| formula | system | method | remark | principal value of A(¹⁰⁷Ag) closest to zero [MHz] | ¹⁰⁷Ag A-tensor principal component (second largest in magnitude) [MHz] | ¹⁰⁷Ag HFC tensor eigenvalue with the largest absolute value [MHz] | core-polarisation contribution to the isotropic ¹⁰⁷Ag hyperfine constant [MHz] |
|---|---|---|---|---|---|---|---|
| monoclinic hafnium oxide | Ag substitutional on Hf (AgHf), charge -2, spin 1/2, about C1 symmetry, nucleus: Ag with 4 O at 2.06 to 2.23 Å, part of the defect and with the most spin | HSE06 hybrid DFT | transition-metal guests' couplings missed their lab check; the orbital term is left out, and may be large | 72.2 | 96.8 | 192 | 21.6 |